DFT results

| crystal | case | method | mean Bader charge of Y [e] | mean Bader charge of Hf [e] | mean Bader charge of P [e] | mean Bader charge of O [e] |
|---|---|---|---|---|---|---|
| monoclinic (P21/c) HfO2 with Y on 3.12% of the cation sites and P on 3.12% of the cation sites | stress-free, one quasi-random Hf30YPO64 cell | r2SCAN+rVV10 | 2.24 | 2.72 | 3.86 | -1.37 |